Calculated properties

[rev-vdW-DF2] ordered AlI₀.₅Br₀.₅ [C2/m]: volume = 35.9 Å³/atom
[LDA] MgCd₂ZnSe₄ [P4̄2m]: volume = 25.1 Å³/atom
[MACE-MPA-0 (machine-learned potential)] Sc₂TaNbO₈ [Pnc2], +2.4% (001) biaxial strain: volume = 12.2 Å³/atom
[PBEsol] scheelite SrWO₄: volume = 14.5 Å³/atom
[r2SCAN+D3(BJ)] W₃VS₆Te₂ [Imm2]: volume = 19.6 Å³/atom
[EAM (force field)] Ti₃MoPd₂ [P3̄m1], pressurized to 16 GPa: volume = 15.5 Å³/atom
[PET-MAD-S 1.6+D3(BJ) (machine-learned potential)] Li₃PSe₄ [Pmn2₁], -1.6% (010) biaxial strain: volume = 22.1 Å³/atom
[r2SCAN] HfGe₂Si₃N₈ [Pm]: volume = 12.0 Å³/atom
[PET-MAD-S 1.6 (machine-learned potential)] Sn5STe4 [Imm2], -1.5% biaxial strain in the (100) plane: volume = 31.0 Å³/atom
[PET-OMAD-S (machine-learned potential)] Ga₂SbBi [P4̄m2]: volume = 30.0 Å³/atom
[GFN1-xTB (tight binding)] GaB₅N₄P₂ [P6̄m2]: volume = 12.7 Å³/atom
[MACE-MPA-0 (machine-learned potential)] HfTi₃Co₂Au₂ [Cm], pressurized to 5 GPa: volume = 15.5 Å³/atom